Ti_Mo-V_Se defect pair in a free-standing 2H-MoSe₂ monolayer / DFT-HSE06 (remark: a lower bound, as the guest's own compounds aren't counted; not checked against measurements) / uncharged-defect formation energy (Mo-rich, μ_Ti from bulk hcp Ti): 1.01 eV / uncharged-defect formation energy (Se-rich, μ_Ti from bulk hcp Ti): -0.14 eV
HfO₂, primary O recoil, monoclinic baddeleyite structure, axes a < b < c, β = 99°, bonded to 3 Hf, 192-atom cell at 0 K, kicked along [-1 -0.35 0.36], 68° from pointing at a bonded neighbour, on a line that passes 0.8 Å from the Hf atom 3.5 Å ahead, one trajectory after a recoil of 35.7 eV / PBEsol on r2SCAN geometries (remark: not checked against measurements) / trajectory's peak potential energy above that of the defect-free crystal: 23.50 eV
the gas-phase reaction MoCl5 + Si(OH)(NH2)3 → Mo(OSi(NH2)3)Cl4 + HCl, second reactant: a molecular model of a silanol on nitride; surface modeled: silicon nitride / ωB97X-D3(BJ) / ΔS of reaction at 1 bar and 298 K: -19.9 J/(mol K) / zero-point vibrational energy contribution to the heat of reaction: -12.4 kJ/mol
the reaction Rh(cyclo[CCHCHCHCH])(C2H4)2* → Rh(C2H4)2* + cyclo[CCHCHCHCH]* on Si-terminated MnP-type RhSi(011) (axes b < a < c) / RPBE//rev-vdW-DF2 (remark: the saddle has no imaginary mode on a rigid slab; the barrier may be too low, as DFT didn't follow the whole path) / transition-state energy relative to the adsorbed reactant: 0.93 eV
pristine AlN (101̄0) facet, Cl atom (in BCl2; bonded to B) of reacted BCl3 (split into BCl2 (on Al and N) and Cl (on Al)), coverage 1.08 per nm² / HSE06 ΔSCF on r2SCAN+rVV10 geometries (remark: not checked against measurements; other products may be lower) / EB(Cl 2p3/2) − EB(Cl 2p3/2, Cl bonded to B in BCl₃ gas): -0.64 eV
CH₃C(O)CHC(CH₂)O(ads) → CH₃CCHC(CH₂)O(ads) + O(ads) on the Mo(321) surface / r2SCAN+rVV10//rev-vdW-DF2 (remark: not checked against measurements) / energy of reaction with all species adsorbed separately: -1.37 eV
L12 Al₃Sc Σ5 (210)[001] STGB containing Ti substituted for Al, 2.68 solute atoms per nm² / DFT-r2SCAN (remark: the functionals differ on the solute's moment) / magnetic moment of the Ti solute: 0.77 μB
pre-reaction complex of the gas-phase protolysis Al(CH₃)₃ + CH₃CH(CH₃)OH → Al(CH₃CH(CH₃)O)(CH₃)₂ + CH₄, singlet / r2SCAN-D4//ωB97X-D3(BJ) (remark: not checked against measurements) / enthalpy relative to the separated reactants at 298 K: -87.5 kJ/mol